Q: What does r²SCAN+rVV10 give for the band of the twist of CH2 bonded to C and N (3 modes per cell) at the reacting site after the step Si-H* + Hf(NEtMe)4 → Si-Hf(NEtMe)3* + HNEtMe on hydrogen-terminated silicon (111) with one hydrogen atom on every surface atom (A_cell = 1.2 nm²) (remark: the product may have lower forms)?
A: The intensity-weighted harmonic frequency ΣI_iω_i/ΣI_i is 1333 cm⁻¹.

Q: What does DFT (r2SCAN) give for a nearest-neighbor O_{i}–O_{i} pair in low quartz (SiO2) (charge 0, C1 symmetry, local vibrational mode: the only one, mainly a stretch of O-O) (remark: its lab check passed, but had no case like this)?
A: The ν_harm is 1614 cm⁻¹ and the ω_harm (¹⁸O substituted for ¹⁶O at both defect O atoms) is 1522 cm⁻¹.